Crystal, Space group, Functional, Calculated minimum vertical gap between the valence and conduction bands [eV], Calculated band gap with SOC [eV], Calculated smallest direct gap including spin–orbit coupling (SOC) [eV]
ordered KI0.25Cl0.75, Cmmm, HSE, 5.23, 5.03, 5.03